Simulation summary

## CoSi(100) slab with one Ir atom substituted at the Si site 0.6 Å below its Co/Si-terminated surface
r2SCAN+rVV10 on rescaled rev-vdW-DF2 geometries results
remark: the same calculation in rev-vdW-DF2 missed its lab check on pure metals; the slab may have a lower magnetic state
segregation energy (from the like site 4.4 Å deep, negative if this site is favored): -0.73 eV

## amorphous Al2O3 on β-Ga2O3(-201), O atom (bonded to 1 H at 0.97 Å and 3 Ga at 2.04 to 2.17 Å; bonded to the added H; 0.7 Å into the β-Ga2O3 from the interface) at interstitial H (charge +1; 0.1 Å into the amorphous Al2O3 from the interface) in a stack
HSE06 hybrid DFT results
remark: one small model of the interface; the glass has partly ordered
intrinsic-atomic-orbital (IAO) charge of O (ground state): -0.66 e

## gaseous Pt(CO)2(NMe3), name: dicarbonyl(trimethylamine)platinum
binary-encounter-Bethe (BEB) theory on G0W0 levels//ωB97X-D3(BJ) results
remark: not checked against measurements
electron-impact ionization rate coefficient (Maxwellian electrons, kT = 2 eV): 1.1e-15 m³/s
electron-impact ionization rate coefficient (Maxwellian electrons, kT = 3 eV): 7e-15 m³/s
electron-impact ionization rate coefficient (Maxwellian electrons, kT = 5 eV): 3.8e-14 m³/s
electron-impact ionization rate coefficient (Maxwellian electrons, kT = 10 eV): 1.8e-13 m³/s

## clean Si0.75Ge0.25(001) (2 × 1), band of the rock of AsH2 bonded to Si (one mode per cell) at the reacting site after the step AsH3(g) → AsH2* + H* (at the two atoms of one dimer (bare Si and bare Si)), cell covering 2.4 square nanometres
DFT (PBEsol) results
remark: the product may have lower forms
harmonic wavenumber: 603 cm-1

## amorphous SiO2 with 4.1 OH per nm², band of the O-H stretch of hydrogen-bonded OH bonded to Si (one mode per cell) at the reacting site before the step O-H* + O-Ru(C5H5)* → (O)2Ru* + CpH (earlier: RuCp2 binds at O-H and loses Cp as CpH), 1.5 nm² cell
rev-vdW-DF2 results
remark: one small patch, and a learned potential made the glass
mean length of the stretching bonds: 0.988 Å

## Si0.5Ge0.5(100)-(2×1):H, one H per dimer atom, with an Cl areal density of 3.3 nm⁻² replacing H, recoil ejection of Cl from the surface, single recoil event of 5.075 eV, outermost Cl knocked outward at 0° to the surface normal, 1 Cl-Si bond to the substrate, 1.22 nm² supercell at 0 K
r2SCAN molecular dynamics results
rise of the Cl (at 10.13 fs): 0.51 Å
rise of the Cl (at 22.36 fs): 1.04 Å
rise of the Cl (at 35.56 fs): 1.51 Å
rise of the Cl (at 53.16 fs): 2.00 Å
rise of the Cl (at 77.36 fs): 2.52 Å

## Ge–H bond of the Ge cluster Ge(GeH3)3–H oxidized by aqueous H2O2 in the presence of HF, +3 explicit H2O, [preassociated etchant] = 1 M, one-step oxidation
r2SCAN-D4/SMD//B3LYP-D4 results
remark: this method missed its lab check
Gibbs energy of the reactant complex relative to the separated reactants (25 °C): 23.6 kJ/mol
Gibbs energy of the transition state relative to the separated reactants (Ge-O forms, H-O forms, Ge-H breaks, O-O breaks and H transfer, 25 °C): 74.0 kJ/mol
Gibbs energy of the product complex relative to the separated reactants (25 °C): -339.2 kJ/mol

## hafnon (HfSiO4), P_Si–P_Si center, spin-1/2 center with charge -1 and roughly C1 symmetry
HSE06 hybrid DFT results
remark: this charge is never the stable one
net spin on all the Hf atoms: 0.06 electrons
net spin on all the O atoms: 0.41 electrons
net spin on all the P atoms: 0.52 electrons
net spin on all the Si atoms: 0.01 electrons